We ran DFT-PBEsol on the GaAl₃P₂Sb₂(010) surface (space group Cm) (10.3 Å film) and found that its electron affinity is 4.49 eV. We ran HSEsol on a (001) film of MgZrN2 (about 11 Å thick ({11-20} on the underlying hexagonal axes), with Ca for the outermost Mg) and found that its electron affinity is 1.39 eV. When the SrAsH(110) surface (space group P2₁/m) (6.3 Å film) is calculated with BEEF-vdW, the electron affinity is 2.56 eV. When the In₂PAs(010) surface (space group Pmc2₁) (21.9 Å film) is calculated with DFT-PBEsol, the electron affinity is 4.44 eV. When the (100) surface of BaSrCdPBi (space group Cmc21) (9.2 Å film) is calculated with DFT-HSE06, the electron affinity is 2.79 eV. When a sheet of PbO (space group Pnma) (4 layers) is calculated with r2SCAN+rVV10, the electron affinity is 2.64 eV. We ran DFT-HSE06 on the Fe₂GeO₅(001) surface (space group Cmcm) (14.2 Å film) and found that its electron affinity is 5.99 eV. When a 2D form of Bi₃Sb₃S₂Te₇ (space group P1) (2 layers) is calculated with rVV10 (remark: doubtful), the electron affinity is 4.52 eV. When the Ba₂SiO₂S₂(010) surface (space group P2₁/m) (12.1 Å film) is calculated with DFT-r2SCAN, the electron affinity is 1.88 eV. When the Rb₂NaMnF₆(100) surface (space group I4/mmm) (8.8 Å film) is calculated with HISS, the electron affinity is 3.30 eV. When a Zn_Ga center (next to 1 In, 2 S and 1 Se) in a sheet of In₃Ga₃SSe₅ (1 in 9) is calculated with r2SCAN+rVV10, the electron affinity is 5.55 eV. We ran DFT-HSE06 on the CdAlAsSe(112̄0) surface (space group R3m) (4.1 Å film) and found that its electron affinity is 3.27 eV.